| crystal | space group | case | theory | remark | result | experimental value |
|---|---|---|---|---|---|---|
| CsMnVF6 | P-31m | - | LDA | - | calculated band gap 0.00 eV | - |
| cubic YB$_6$ (yttrium hexaboride) | Pm$\bar{3}$m | (110) in-plane biaxial strain of +1% | GGA-PBEsol | - | average DOS within approximately ±0.2 eV of the Fermi level 0.123 states/eV per atom; strain energy per atom 1.761 meV per atom; mean in-plane stress σ$_∥$ (positive = tensile) 2.954 GPa | - |
| rhombohedral AgIn$_5$SeS$_7$ | R3m | - | TPSS | - | calculated E$_g$ (direct) 0.227 eV | - |
| tetragonal W$_2$HfN | P4/nmm | - | HSE12s+SOC | - | average volume per atom 13.8 Å³ per atom | - |
| monoclinic ordered Sn$_{1.5}$Si$_{1.5}$N$_4$ | C2 | - | LDA | - | electron effective mass 0.29 m_0 | - |
| triclinic C$_{14}$H$_{14}$N$_4$O$_6$ | P$\bar{1}$ | +2.4% [010] uniaxial strain, lateral dimensions fixed | rVV10 | - | electron effective mass 4.78 m_0 | - |
| tetragonal SnHfO$_4$ | P$\bar{4}$m2 | - | r²SCAN | - | average volume per atom 11.2 Å³ per atom | - |
| MnOsCo6Ga4 | I4/mmm | - | r²SCAN | doubtful | total magnetic moment per atom 0.04 Bohr magnetons per atom | - |
| rhombohedral Cr$_2$AlC (chromium aluminum carbide) | R3m | - | r²SCAN | - | bulk elastic modulus 204 GPa | Cr2AlC (MAX 211): bulk modulus 166 GPa (anvil cell compression) |
| monoclinic C$_6$H$_2$F$_4$O$_2$ | P2$_1$/c | under biaxial strain of +3% in the (010) plane, other dimensions fixed | MS1 | doubtful | harmonic average of the effective mass of holes over crystal directions 8.044 m_0 | - |
| tetragonal InZn$_2$Pd$_3$ | P4/mmm | - | r²SCAN | - | formation enthalpy -0.56 eV/atom | - |
| tetragonal In$_2$Y$_2$La$_2$O | I4/mmm | - | GGA-PBEsol | - | average volume per atom 26.4 Å³ per atom | - |
| triclinic ordered Al$_{0.25}$In$_{0.75}$Se | P1 | - | rev-vdW-DF2 | - | calculated band gap 0.49 eV | - |
| triclinic N (nitrogen) | P$\bar{1}$ | uniaxial strain ∥ [010]: -0.75% | LDA | - | electron effective mass 1.34 m_0 | - |
| Kr | Fm-3m | at 4 GPa | rVV10 | doubtful | harmonic average of the effective mass of holes over crystal directions 1.052 m_0 | - |
| monoclinic Cu$_2$IrNi$_4$ | C2/m | - | PET-OMat-S (machine-learned potential) | - | bulk elastic modulus 194 GPa | - |